According to optB88-vdW//r2SCAN+rVV10, the reaction [C2H5O]* + Hf(NMe2)4 → NMe2* + [C2H5O]Hf(NMe2)3 (Hf(NMe2)4 = tetrakis(dimethylamido)hafnium) at a full inhibitor layer of ethanol (bound by EtOH → C2H5O* + ½ H2; 5.7 per nm²) on bare Ru(0001) surface (supercell area of 1.57 nm²) (remark: not checked against measurements; the separated products may be too high) has an overall energy change of reaction from isolated reactants to isolated products of 0.95 eV.
At the HSE06-D3(BJ)//r2SCAN+rVV10 level, the reaction O-H* + Ru(acac)2(CO)2 → O-Ru(acac)(CO)2* + Hacac (Ru(acac)2(CO)2 = bis(acetylacetonato)dicarbonylruthenium) at a full inhibitor layer of bis(dimethylamino)dimethylsilane (bound by SiMe2(NMe2)2 + H* → SiC4H12N* + C2H7N; 2.1 per nm²) on amorphous SiO₂ film surface with an areal OH density of 4.1/nm² (supercell area of 1.45 nm²) (remark: not checked against measurements; one patch of a glass that a learned potential made; the slab has a lower form) shows a ΔE_rxn (separated reactants → adsorbed products) of 0.55 eV and an overall energy change of reaction from isolated reactants to isolated products of 1.49 eV.
At the r2SCAN+rVV10 level, the reaction MoO2Cl2 → MoO2Cl* + Cl* at a full inhibitor layer of butyl(dimethylamino)dimethylsilane (bound by SiMe2(nBu)(NMe2) → SiC8H20N* + ½ H2; 2.0 per nm²) on bare Mo(110) surface (supercell area of 1.54 nm²) (remark: not checked against measurements; the inhibitors move aside, over an unknown barrier) shows a ΔE_rxn (separated reactants → adsorbed products) of -4.34 eV.
According to ωB97M-V//r2SCAN+rVV10, the ligand transfer F* + TiCl4 → Cl* + TiFCl3, which hands Cl to a top Al atom (originally bonded to 5 F) on five-coordinate site of α-AlF₃(011̄2) (cell area 1.92 nm²) (remark: not checked against measurements; the ligand ends on another atom) has a ΔEr from isolated reactants to desorbed products of 0.07 eV and a reaction energy of the product desorption step of 0.57 eV.
At the rev-vdW-DF2 level, cyclo[C(CH₂CH₃)CH₂CH₂CH₂CH]_ads → cyclo[C(CH₂CH₃)CH₂CH₂CHCH]_ads + H_ads at the rhodium (211) surface (remark: not checked against measurements) shows a surface reaction energy ΔE, each adsorbate in its own cell of -0.33 eV.
According to RPBE//rev-vdW-DF2, CH₂CH* → CH₂C* + H* on the Si-terminated (101̄1) surface of hexagonal MoSi₂ (remark: not checked against measurements) has a surface reaction energy ΔE, each adsorbate in its own cell of 0.03 eV.
According to optB88-vdW//rev-vdW-DF2, the formation of cyclo[CH(SiH₂)CHCHCHCH]* and H* from cyclo[CH(SiH₃)CHCHCHCH]* on the Si termination of MnP-type RhSi(011) (lattice constants b < a < c) (remark: not checked against measurements; a pose with a barely broken bond is lower) has a surface reaction energy ΔE, each adsorbate in its own cell of -1.06 eV.
According to r2SCAN+rVV10, the reaction Si-H* + PCl3 → Si-Cl* + PHCl2 on (110) face of silicon in which every outermost atom carries one hydrogen atom (supercell area of 1.25 nm²) (remark: not checked against measurements) has a ΔE_rxn (separated reactants → adsorbed products) of -0.83 eV, an overall energy change of reaction from isolated reactants to isolated products of -0.57 eV and a byproduct desorption energy, E_des of 0.26 eV.
According to rev-vdW-DF2, ZnF_ads + H_ads → Zn_ads + HF_ads on the (110) surface of tungsten (remark: this method puts whole depositions too far uphill) has a surface reaction energy ΔE, each adsorbate in its own cell of 1.34 eV.
At the RPBE//rev-vdW-DF2 level, the decomposition of chemisorbed or physisorbed IrH(PF₃) to surface-bound Ir(PF₃) and H on Al/Ir-terminated IrAl(110) (remark: this method puts whole depositions too far uphill) shows a surface reaction energy ΔE, each adsorbate in its own cell of 0.16 eV.